Computed values

Task: estimate the DFT-PBE result for CrF3 (R-3c, no. 167).
Answer: V/N 13 Å³ per atom